Simulation summary

optB88-vdW//r2SCAN+rVV10 predicts that the reaction Hf(NMe2)4 → Hf(NMe2)3* + NMe2* (Hf(NMe2)4 = tetrakis(dimethylamido)hafnium) at a full inhibitor layer of 3-hexyne (bound by hexyne → C6H9* + ½ H2; 3.0 per nm²), less one molecule per cell, on bare Pt(111) surface (lateral cell area: 1.67 nm²) (remark: not checked against measurements; an unconfirmed saddle) has a transition-state energy relative to the separated reactants of 0.58 eV, a barrier height measured from the adsorbed state of 1.82 eV and a TS energy on the inhibited surface relative to that on the uninhibited surface, each at its best site of 3.25 eV.